Simulation summary

the reaction IrH* → Ir* + H* on Al/Ir-terminated IrAl(110); RPBE//rev-vdW-DF2; reaction barrier measured from the adsorbed reactant: 0.03 eV
copper (Cu) in Fm-3m, compressed along the [111] axis, cell otherwise free to relax; PBEsol (remark: past the first instability in r2SCAN); compressive load per unit instantaneous area at 14% axial shortening: 30.1 GPa; compressive load per unit instantaneous area at 16% axial shortening: 31.0 GPa; compressive load per unit instantaneous area at 18% axial shortening: 30.8 GPa; compressive load per unit instantaneous area at 20% axial shortening: 28.5 GPa